Computed values

zinc-blende SiGe [F-43m] / GGA-PBEsol (remark: doubtful) / mixing energy relative to Si and Ge in the Fd-3m structure 16.34 meV/atom
KNaTaNbO6 [Pmm2, No. 25] / vdW-DF2 (remark: doubtful: it includes the strain energy of another functional's geometry) / mixing energy relative to K2TaNbO6 and Na2TaNbO6 in the P4mm structure 3.287 meV/atom
SiSn [P63/mmc], (11-20) surface, 3.8 Å film / GGA-PBE (remark: doubtful: it includes the strain energy of another functional's geometry) / surface energy per unit area 0.5 J m-2
Cu3Au-type Pt3Ni, (111) surface plane, 6.7 Å thick / GGA-PBE (remark: not the ground state) / magnetic moment per atom 0.4 Bohr magnetons per atom
BiSbSeTe2 [R3m, No. 160], Sb-site Pb (Pb_Sb), 1 out of 7 / PBE+D3(BJ) / substitution energy -0.1 eV
In2PBr [Pmn21, No. 31], (100) surface plane, 6.2 Å thick / PET-OMAD-S (machine-learned potential) / surface energy per unit area 0.3 J m-2
Ga4Te2SeS [Cm, No. 8], free-standing 2D crystal, 2-layer slab / LDA (remark: doubtful) / ionization potential (IP) 5.4 eV
SiGe3S8 [C2, No. 5] / HSE06@PBE / calculated bandgap 2.6 eV
CdHg3Zn2Te6 [P3m1] / r²SCAN / calculated widest gap in the density of states around E_F 0.293 eV / calculated ε(lowest unoccupied) − ε(highest occupied) 0.293 eV
TaMoC2 [P-6m2, No. 187], (11-20) surface plane, 4.4 Å thick / r²SCAN / DOS near E_F (about ±0.2 eV) 0.568 states/eV per atom
α-quartz SiO2 [P3221, No. 154], (0001) surface plane, 5.5 Å thick / WC / calculated bandgap 3.4 eV; vs expt.: bulk SiO2 (quartz, P3121): band gap 9.0 eV (approximate)
CdHgZnTe3 [Imm2] / PET-OMat-S (machine-learned potential) / Voigt–Reuss–Hill shear modulus 15.62 GPa / E_Hill 40.96 GPa / Hill-averaged Poisson ratio 0.311 / polycrystalline longitudinal sound velocity 3.039 km/s / transverse sound velocity v_t of the polycrystalline aggregate 1.591 km/s / Debye temperature Θ_D from the average sound velocity 163.3 K
In2CTe [R3m], (11-20) surface, 5.9 Å film / WC / EA 4.2 eV
Ga5P4As [Cm] / GGA-PBEsol / unit-cell parameter a 12.85 angstrom / unit-cell parameter b 3.879 angstrom / length of lattice vector c 9.492 angstrom / density 4.416 g/cm^3 / mean NN distance 2.362 angstrom / β (conventional cell) 119.5 degrees
Ga2CS [R3m], (11-20) surface, 10.5 Å film / HSE / EA 3.6 eV
HfSn4S10 [P-3m1, No. 164], S-site Sb (Sb_S) (site 3 of 5), 3.33% Sb substitution / LDA (remark: doubtful: the moment doesn't fit the electron count, so bands are partly filled on this k-mesh) / calculated ε(lowest unoccupied) − ε(highest occupied) 0.000 eV
PbMnCl2I2 [P2/m, No. 10], free-standing 2D crystal, layer count 1 / GGA-PBE / calculated bandgap 2.2 eV
LiC [Immm], (100) surface, 5.4 Å film / HSE06@PBE / ionization potential (IP) 6.8 eV
Ta3CN2 [Imm2, No. 44], (010) surface plane, 4.5 Å thick / GGA-PBEsol / surface energy per unit area 3.8 J m-2
zinc-blende CdS / GGA-PBE / bulk modulus K 54 GPa; vs expt.: CdS (wurtzite, P63mc): bulk modulus 62.7 GPa
beta-TaNO [P21/c], (001) surface, 5.1 Å film / LDA / ionization potential (IP) 7.2 eV
AlInO3 [R3c, No. 161], (11-20) surface plane, 5.2 Å thick / r²SCAN / surface energy per unit area 1.4 J m-2
SnSi2Ge3 [I-4m2, No. 119], (100) surface plane, d_slab = 8.1 Å, hydrogen termination / GGA-PBEsol / EA 3.6 eV
Mg2Zn2S3Te [Amm2, No. 38] / r²SCAN / maximum zone-centre vibrational frequency of the computational cell 387.1 cm-1 / mixing energy relative to Zn4S3Te and Mg4S3Te in the Amm2 structure 13.41 meV/atom